Within r2SCAN meta-GGA, Ba2MgCu3As4 [P-4m2] is found to have a mean Bader basin volume (Ba) of 24.9 Å³, a mean Bader basin volume (Mg) of 6.5 Å³, a mean Bader basin volume (Cu) of 15.2 Å³ and a mean Bader basin volume (As) of 26.9 Å³.